Simulation summary

When Hf0.5Zr0.5O2 with the tetragonal P42/nmc structure (coherent with the (101) plane of the polar phase at -2% biaxial strain, in its own most stable orientation, one SQS supercell (Hf16Zr16O64)) is calculated with PBEsol (remark: the same calculation in r2SCAN+rVV10 missed its lab check), the tr(ε^S)/3 (static, relative) is 45.3, the clamped out-of-plane static dielectric constant, with the fourfold axis tilted about 45° from the normal is 46.7, the minimum principal value of the static relative permittivity tensor at fixed strain is 18.4, the ε_2^S (static, ε_1^S ≤ ε_2^S ≤ ε_3^S, principal values) is 50.8 and the greatest principal value of the static relative permittivity tensor at zero strain change is 66.7.

We ran harmonic transition-state theory on rev-vdW-DF2 on the reaction MoCl4* → MoCl3* + Cl* on Mo(110) precovered with 14.3 Zn per nm² (1.12 nm² cell) (remark: this method missed its lab check on clean surfaces' barriers; may be too fast, as any rise to the separated fragments isn't counted) and found that its log10 of the forward rate constant in s⁻¹ at 200 °C is 7.0, its log10 of the forward rate constant in s⁻¹ at 300 °C is 8.1, its log10 of the forward rate constant in s⁻¹ at 400 °C is 8.8 and its log10 of the reaction probability per gas-surface collision at 300 °C is 0.0.

When the monoclinic polymorph of ZrO2 (space group P21/c) (in-plane lattice fixed to the polar phase's (011) plane at +2% biaxial strain, most stable orientation of this phase) is calculated with r2SCAN+rVV10 (remark: not checked against measurements), the pseudocubic lattice parameter, shortest axis is 4.939 Å, the pseudocubic lattice parameter b_pc, with a_pc ≤ b_pc ≤ c_pc is 5.049 Å and the largest of the three pseudocubic cell lengths is 5.376 Å.

We ran r2SCAN-D4//ωB97X-D3(BJ) on the gas-phase dissociation AsH(vinyl) → AsH + C2H3 (remark: not checked against measurements) and found that its D_0 is 2.93 eV.

When aqueous [Ge(C6H4O2)(OH)3]⁻ (trigonal bipyramidal, singlet, ligand bound by 2 phenolic O; ligand, in any protonation state: catecholate) is calculated with B3LYP-D4/C-PCM with 12 explicit outer waters, the mean bond length from Ge to the ligand's phenolic O is 1.913 Å, the average Ge–OH bond length is 1.822 Å, the number of H-bonds donated by the solute to the outer waters is 3 and the number of H-bonds accepted by the solute from the outer waters is 7.

When the surface reaction SiClI2* → SiI2* + Cl* on the Ni-terminated δ-Ni2Si(100) surface (axes b < a < c) is calculated with harmonic transition-state theory on optB88-vdW//rev-vdW-DF2 (remark: the same calculation in rev-vdW-DF2 missed its lab check on barriers; a bond is so stretched that an adsorbate may be little more than its pieces; the barrier may be far too high, as the path may not begin at the reactant's lowest pose), the log10 of the forward rate constant in s⁻¹ at 200 °C is 6.0, the log10 of the forward rate constant in s⁻¹ at 300 °C is 7.2, the log10 of the forward rate constant in s⁻¹ at 400 °C is 8.0 and the log10 of the reverse rate constant in s⁻¹ at 300 °C, per site at unit coverages is 6.1.

When a C atom (in C9H24N3Zr; bonded to 2 H, N and C; C-N 1.45 Å, C-C 1.53 Å; one of 2 alike) of reacted Zr(NEtMe)4 (split into C9H24N3Zr (on O and Si) and C3H8N (on Si)) on dehydrated amorphous SiO2 surface exposing strained silicon atoms and bearing 1.4 free OH groups per square nanometer (θ = 0.69 nm⁻²) is calculated with r2SCAN ΔSCF on r2SCAN+rVV10 geometries (remark: not checked against measurements; one small patch, and a learned potential made the glass; the surface is metastable, as it has a lower form; other products may be lower), the core-level C 1s binding-energy shift (relative to C bonded to 2 H, N and C in gaseous Zr(NEtMe)4) is 0.39 eV, the initial-state part of the C 1s shift (relative to C bonded to 2 H, N and C in gaseous Zr(NEtMe)4) is 1.06 eV and the final-state (screening) part of the C 1s shift (relative to C bonded to 2 H, N and C in gaseous Zr(NEtMe)4) is -0.67 eV.

We ran r2SCAN-D4//ωB97X-D3(BJ) on gaseous Mg(SH) (name: (sulfanyl)magnesium) (remark: not checked against measurements) and found that its vertical ionisation energy (VIE) is 7.39 eV, its AIE is 7.37 eV, its VEA is 1.15 eV, its adiabatic electron affinity is 1.26 eV and its vertical detachment energy of the anion is 1.31 eV.

When aqueous-phase scission of the germanium–oxygen bond in Ge(OH)2F-OGe(OH)3 (a molecular model for GeO2) by H3PO4 (3 additional explicit H₂O, etchant at 1 mol L⁻¹, associative reaction path) is calculated with r2SCAN-D4/SMD//B3LYP-D4 (remark: this method missed its lab check), the ΔG(separated reactants → product complex) at 25 °C is 7.6 kJ/mol.

When a C atom (bonded to 3 H and C) of intact adsorbed EtI on clean TiN(100) (θ = 0.86 nm⁻²) is calculated with PBEsol ΔSCF on r2SCAN+rVV10 geometries (remark: not checked against measurements), the core-level C 1s binding-energy shift (relative to C bonded to 3 H and C in gaseous EtI, after adding the adsorbate-free surface's work function) is -2.09 eV.

When the gas-phase dissociative electron attachment e⁻ + LaCl3(PH3) → LaCl2(PH3) + Cl⁻ is calculated with B2GP-PLYP-D3(BJ)//ωB97X-D3(BJ) (remark: not checked against measurements), the reaction threshold energy from thermochemistry at 0 K is 2.03 eV.

When diffusion of the Si self-interstitial along the coincidence interface of tetragonal MoSi2(110) with bcc Ta(110) (3:7 interface supercell, azimuthal rotation 24.7°, misfit strain of 1.4% and -3.1% taken up by Ta) is calculated with r2SCAN (remark: this method missed its lab check; an idealized interface), the defect segregation energy with respect to bulk MoSi2 (negative = bound) is -3.87 eV.

We ran harmonic transition-state theory on rev-vdW-DF2 on the reaction Ru(cyclo[CCHCHCHCHCH])(chd)* → Ru(chd)* + cyclo[CCHCHCHCHCH]* on Al-terminated RuAl(100) (chd: 1,3-cyclohexadiene) (remark: this method missed its lab check on barriers; the saddle has no imaginary mode on a rigid slab) and found that its log10 of the forward rate constant in s⁻¹ at 200 °C is 4.0, its log10 of the forward rate constant in s⁻¹ at 300 °C is 5.5, its log10 of the forward rate constant in s⁻¹ at 400 °C is 6.6 and its log10 of the reverse rate constant in s⁻¹ at 300 °C, per site at unit coverages is 6.7.

When the Rh vacancy at the intrinsic stacking fault on (111) in Rh (space group #225) is calculated with RPBE on r2SCAN geometries (remark: not checked against measurements), the ΔE_seg (site adjacent to the fault plane, nearest position, negative = segregation favored) is -0.231 eV.

We ran r2SCAN on a substitutional Ag impurity at the Ga site in GaN (minimum-energy configuration at every charge state) (remark: not checked against measurements) and found that its algebraically smallest eigenvalue of P_ij, the elastic dipole tensor, in the -2 charge state with E_F at the valence-band edge (positive if the crystal expands) is 9.4 eV, its intermediate principal value of the elastic dipole tensor (positive = expansive) for charge state -2, Fermi level at the VBM is 9.4 eV and its highest elastic dipole principal value for the defect with charge -2, Fermi level at the top of the valence band (expansion positive) is 15.7 eV.

We ran r2SCAN on wurtzite GaN doped with Sc (41.7% of all cation sites), with the dopants restricted to alternating c-planes (σ = 0, Ga28Sc20N48 cell, uniform +P → layered hexagonal → −P switching) (remark: the same calculation in r2SCAN+rVV10 missed its lab check; real films switch at far lower fields) and found that its intrinsic coercive field from max. dE/dP along the path, forward switching is 20.1 MV/cm and its intrinsic E_c from the steepest slope of the path (backward) is 20.2 MV/cm.

We ran optB88-vdW//rev-vdW-DF2 on the reaction BHOC(CF3)(CHC(CF3)(O))* → hfac* + BH* on Ir(111) (hfac: hexafluoroacetylacetonate) (remark: the same calculation in rev-vdW-DF2 missed its lab check) and found that its E_a from the adsorbed reactant is 0.99 eV.

When a Si atom (bonded to 4 O at 1.62 to 1.63 Å; 1.8 Å from the defect's centre; 4.2 Å into the amorphous Si4O5N2 from the interface) at an N vacancy (charge -1; 3.0 Å into the amorphous Si4O5N2 from the interface) in a stack of (001)Si/Si4O5N2 structure is calculated with HSE06 (remark: one small model of the interface; atoms move off their sites), the net charge on Si from ground-state IAO population analysis is 1.81 e.

We ran ωB97M-V//ωB97X-D3(BJ) on gaseous BH2(SiMe3) (name: (trimethylsilyl)borane) (remark: not checked against measurements) and found that its vertical ionisation energy (VIE) is 9.73 eV, its adiabatic ionisation energy to the rearranged cation is 8.27 eV, its VEA is 0.34 eV, its adiabatic electron affinity is 0.63 eV and its vertical detachment energy of the anion is 0.77 eV.

We ran r2SCAN on an extra Mo atom in amorphous SiO2 (charge +1, mean over cells' lowest sites) (remark: this method missed its lab check; a learned potential made the glass) and found that its nearest-neighbor distance of Mo is 2.07 Å.

When an In atom (bonded to 5 O; 2.68 Å from the defect) at an O vacancy holding two H (charge +2; as one H on metal and a hydroxyl; the missing O was bonded to 4 In; nearest metals In at 2.1 Å, In at 2.3 Å, In at 2.6 Å, In at 2.6 Å and In at 3.3 Å) in non-crystalline In–Ga–Zn oxide with [In]:[Ga]:[Zn] = 4:2:3 is calculated with LAK on r2SCAN geometries (remark: such values missed their lab check, which had only other elements; a learned potential made the glass; the sign means little, as η is near 1), the ¹¹⁵In NQCC (C_Q) is -319 MHz.

We ran transition-state theory on r2SCAN+rVV10 with PBEsol's prefactor on a single copper adatom on copper (100) with ruthenium on a quarter of the top-layer lattice sites (remark: not checked against measurements; the slab's magnetism may be an artefact; the added element's arrangement is assumed) and found that its hopping rate per path in the easiest direction at 25 °C is 500 s⁻¹, its hopping rate per path in the easiest direction at 100 °C is 47000 s⁻¹, its hopping rate per path in the easiest direction at 250 °C is 8.5e+06 s⁻¹ and its hopping rate per path in the easiest direction at 400 °C is 1.5e+08 s⁻¹.

We ran detailed balance with unit sticking on optB88-vdW//rev-vdW-DF2 on WO2F2(ads) on W(110) (remark: the same calculation in rev-vdW-DF2 missed its lab check on binding energies) and found that its log10 k_des(200 °C) in s⁻¹ is -21.0, its log10 k_des(300 °C) in s⁻¹ is -14.3 and its log10 k_des(400 °C) in s⁻¹ is -9.6.

When gaseous CoS⁺ (quintet, cation of: cobalt monosulfide) is calculated with ωB97X-D3(BJ), the Co–S distance is 2.050 Å.